Compound; Space group; Case; Functional; Remark; Substitution energy [eV]
Ba2Bi2O7 (barium bismuth oxide); Imma; Sr on the Ba site (Sr_{Ba}) (site 2 of 2), 1-in-8 replacement; PET-MAD-S 1.6 (machine-learned potential); -; -0.05
MgIn2SnAs4 (magnesium indium tin arsenide); I-42m; Ge on the In site (Ge_{In}), 1-in-10 replacement; r²SCAN; -; 1.51
RbMgBi; P4/nmm; Se substituting for Bi, 1 in 8; HSE06; doubtful: it includes the strain energy of another functional's geometry; -0.55
hcp Ag; P63/mmc; Na substituting for Ag, 1 in 36; r2SCAN+SOC; -; 0.06
Mg2AuAg; Fm-3m; Cd substituting for Mg, 1 in 16; SevenNet-l3i5 (machine-learned potential); -; 0.53
Sn2GeSi2; C2/m; P on the Ge site (P_{Ge}), 1-in-6 replacement; SOGGA11; doubtful: it includes the strain energy of another functional's geometry; -0.04
Pd5InSe (palladium indium selenide); P4/mmm; Br on the Se site (Br_{Se}), 1-in-4 replacement; r2SCAN-L; doubtful: it includes the strain energy of another functional's geometry; 1.33
In3PAsSb; Pm; Te on the As site (Te_{As}) (site 1 of 2), 1-in-4 replacement; HSE06; doubtful: it includes the strain energy of another functional's geometry; 0.59
Ti2TaAlC2 (titanium tantalum aluminum carbide); P-3m1; P on the C site (P_{C}) (next to 3 Ta and 3 Ti), 1-in-16 replacement; SOGGA11; doubtful; 1.88
intermetallic CoNi2Cu2Al5; P4mm; Pb on the Al site (Pb_{Al}) (next to 6 Al, 4 Co and 4 Cu), 1-in-20 replacement; r²SCAN; -; 3.25
15R-ZnS; R3m; Bi substituting for Zn (site 4 of 5), 1 in 15; r²SCAN; -; 3.45
intermetallic Fe6CoNi5; P4/mmm; Ru on the Co site (Ru_{Co}), 1-in-4 replacement; PET-OMat-S (machine-learned potential); -; 0.58